First-principles data

crystal	system	theory	remark	core-level Zn 2p3/2 binding energy (from the vacuum level of the adsorbate-free surface, calibrated to one measured line) [eV]
clean wurtzite ZnO(10-10)	surface Zn atom (bonded to 3 O, and to F of the adsorbate; level with the adsorbate-free surface's top heavy atom) beside reacted ClF3 (split into ClF2 (on O and Zn) and F (on Zn)), coverage 0.75 × 10¹⁴ cm⁻²	r²SCAN ΔSCF on r²SCAN+rVV10 geometries	its lab check passed, but had no case like this; its calibration, in a metal, may not carry over; other products may be lower	1026.26